crystal; space group; system; functional; remark; result
bare monoclinic ZrO2(-111); -; F atom (bonded to Xe) of intact adsorbed XeF2, coverage 0.75 per nm²; r²SCAN on r²SCAN+rVV10 geometries; "at best metastable, as a reacted form is lower; less sure, as electrons probably drifted into a level that the hole pulls down"; "final-state partial charge on F from Bader analysis, including the charge of the core hole 0.04 e; Bader electrons gained by the adsorbate upon core-hole creation (overestimates the charge transfer) 0.49"
4H-SiC; #186; F_i-S_C associate, 4H polytype, charge +1, on the C site with 4 Si at 1.88 to 1.90 Å, atom: F with 3 Si at 1.91 to 1.93 Å, 1 S at 2.23 Å and 5 C at 2.29 to 2.35 Å, part of the defect; DFT (r2SCAN); -; net Bader charge on F in the ground state -0.95 e
added fluorine atom in amorphous Ta50N32O18; -; top of the lowest-barrier long-range migration path in one cell, tantalum neighbors at 2.00, 2.12 and 2.19 Å; DFT (r2SCAN); a learned potential made the glass; "AIM charge of F -0.81 e; approximate partial volume of F 10.4 Å³; greatest distance moved by a host atom (one of the tantalum atoms) 0.65 Å"
clean GaAs(110) surface; -; "F atom (bonded to W; one of 6 alike) of intact adsorbed WF6, adsorbate coverage of 0.74 per nm²"; r²SCAN on r²SCAN+rVV10 geometries; less sure, as electrons probably drifted into a level that the hole pulls down; "final-state partial charge on F from Bader analysis, including the charge of the core hole -0.02 e; Bader electrons gained by the adsorbate upon core-hole creation (overestimates the charge transfer) 0.29"